crystal	case	theory	remark	result
wet-etch step in which aqueous HF$_2$⁻ breaks the Si-O bond of the SiO$_2$ cluster model SiF$_3$-OSi(OH)F$_2$	3 further explicit waters, etchant at 1 mol/L, associative path	B3LYP-D4/C-PCM	this method missed its lab check	rise in G at 25 °C evaluated between the same two points as the ωB97M-V barrier 19.3 kJ mol⁻¹
zircon-type HfSiO$_4$	vacant hafnium site, charge 0, atom: O with 1 O at 1.49 Å, 1 Si at 1.71 Å and 1 Hf at 2.35 Å, 2.3 Å from the defect	PBEsol ΔSCF on r2SCAN geometries	such values missed their lab check; less sure, as charge may have moved towards the hole	O 1s core-level shift relative to the perfect crystal 2.13 eV
NH$_2$/NH-terminated β-Si$_3$N$_4$(0001) (6.0 NH$_2$ nm⁻², 6.0 NH nm⁻²)	band of the rock of NH2 bonded to Si (7 modes per cell) at the reacting site before the step N-H* + MoCl5 → N-MoCl4* + HCl, 1.5 nm² cell	PBEsol	such values missed their lab check in r2SCAN+rVV10	intensity-weighted mean harmonic frequency 864 cm⁻¹
amorphous InGaZnO_x (In/Ga/Zn molar ratio 1/2/1)	O atom (bonded to 1 In and 2 Ga at 1.85 to 2.10 Å), defect-free, quenched sample 4	r2SCAN	such values missed their lab check; a learned potential made the glass	¹⁷O QCC (C_Q) 5.40 MHz; EFG asymmetry parameter η 0.13
polar o-Hf$_{0.5}$Zr$_{0.5}$O$_2$ with 18.8% of the cations replaced by Er and 4.69% of the O sites left vacant as compensation	stress-free, one quasi-random Hf13Zr13Er6O61 cell	r2SCAN	not checked against measurements; the polar phase is strongly distorted; a more distorted form of the stress-free polar phase is lower	⟨ε$_∞$⟩ 4.66
perovskite CaTiO$_3$ with 4 Ca replaced by Y and 4 Ti by Al in a supercell of 8 formula units	one quasi-random cell, stress-free, space group P1	PBEsol	not checked against measurements	softest optical mode frequency at Γ (40 atoms per cell, LO-TO splitting not included) 97 cm⁻¹; highest long-wavelength optical phonon frequency (40-atom cell, no longitudinal-transverse splitting) 781 cm⁻¹
H interstitial in a TaN(001)/amorphous HfO$_2$/TaN(001) stack containing 4.8 additional O per nm²	1.8 Å from the electrode's outer plane at interface 1, 8.0×10¹³ per cm²	PBEsol	one site in one model	Bader charge transfer from defect to electrode, in electrons gained by the electrode -0.37; Bader charge of the H atom -0.42 e
reaction HBr* → Br* + H* on Mo/N-terminated β-Mo2N(001)	-	rev-vdW-DF2	not checked against measurements	ΔE$_{rxn}$ (species adsorbed separately) -2.21 eV
EI fragmentation CF$_3$CH$_2$CF$_3$ + e⁻ → [CF$_3$]⁺ + CF$_3$CH$_2$ + 2e⁻ (gas phase)	parent molecule: 1,1,1,3,3,3-hexafluoropropane	CCSD(T)//ωB97X-D3(BJ)	-	thermodynamic energy threshold E$_{thr}$ at 0 K 13.25 eV
the reaction WBr5* → WBr4* + Br* on Si-terminated tetragonal WSi2(112)	-	harmonic transition-state theory on optB88-vdW//rev-vdW-DF2	the same calculation in rev-vdW-DF2 missed its lab check on barriers; the surface itself rearranges; the barrier may be too low, as DFT didn't follow the whole path	log10 of the reverse rate coefficient in s⁻¹ per surface site at 300 °C, for unit coverages of the reacting species 5.5
α-Al$_2$O$_3$	pair made of carbon at the aluminum position and germanium at the aluminum position, charge +2, C3 symmetry, local vibrational mode: the highest of 2, 2-fold degenerate	HSE06 at r2SCAN's lattice	its lab check passed, but had no case like this	harmonic wavenumber ν̃ 1443 cm⁻¹
w-Al$_{0.75}$Sc$_{0.25}$N:Y with Y at 8.33% of cation sites	(0001) film at -2% biaxial strain, one quasi-random Al32Sc12Y4N48 cell, uniform polarization reversal through the layered hexagonal structure	LDA	the same calculation in r2SCAN+rVV10 missed its lab check; real films switch at far lower fields	intrinsic coercive field from max. dE/dP along the path, forward switching 31.6 MV/cm; E$_c$ (intrinsic, max. path slope, backward) 30.4 MV/cm
low-density a-InGaZnO$_4$ model with ρ = 5.24 g·cm⁻³	O atom (bonded to 1 Ga and 2 Zn; 3.80 Å from the defect) at interstitial H (charge -1; as H on metal; nearest metals Ga at 1.6 Å, Zn at 2.4 Å, Zn at 2.4 Å, Zn at 2.8 Å and In at 3.0 Å)	r2SCAN	not checked against measurements; a learned potential made the glass; usually not the lowest form at this charge; without the cell's charged background, about 0.2 eV higher per unit of positive charge; with the core hole its sign may differ	O 1s binding energy shift without final-state effects, relative to the O average in the defect-free film -0.27 eV; O 1s binding energy shift without final-state effects, relative to the same atom in the absence of the defect -0.07 eV
reaction of Co(CH$_2$CHCH$_2$)(CO)$_3$ with HCl to form CoCl(CO)$_3$ and CH$_3$CHCH$_2$ in the gas phase	-	PBE0-D3(BJ)//ωB97X-D3(BJ)	the same calculation in ωB97M-V missed its lab check on transition metals' reaction enthalpies	Δ$_r$H(298 K) -63.5 kJ mol⁻¹
Mo(110)-(2×1) with 0.5 ML of O in threefold hollow sites	C atom (in C4H9S; bonded to 2 H, C and S) of reacted BuSH (split into C4H9S (on Mo) and H (on Mo)), coverage 0.89 per nm²	RPBE ΔSCF on r2SCAN+rVV10 geometries	its lab check passed, but had no case like this; other products may be lower	C 1s binding energy (referenced to the Fermi level, calibrated to one measured line) 284.63 eV
reaction AlH(MeCp)* → Al(MeCp)* + H* on Al/Sc-terminated Al3Sc(111)	-	r2SCAN+rVV10//rev-vdW-DF2	the same calculation in rev-vdW-DF2 missed its lab check	activation energy from the adsorbed reactant 0.25 eV